the reaction Al(CH3CH(CH2)CH3)(N(CH3)2)* → Al(N(CH3)2)* + CH3CH(CH2)CH3* on Al-terminated Al3Ti(110) was studied in harmonic transition-state theory on rev-vdW-DF2 (remark: this method missed its lab check on barriers; a lower minimum than the products' lies just after the saddle), where its log10(k_rev/s⁻¹) at 300 °C, per site at unit coverages equals 12.7.